Compound & Symmetry & Theory & Formation energy with respect to competing phases [meV/atom] & DOS at E$_{F}$ [per eV per atom] \\
\hline
Hf$_{3}$Ir$_{2}$PdAl$_{3}$ & P$\bar{6}$2m, No. 189 & r²SCAN & -14 & 0.49 \\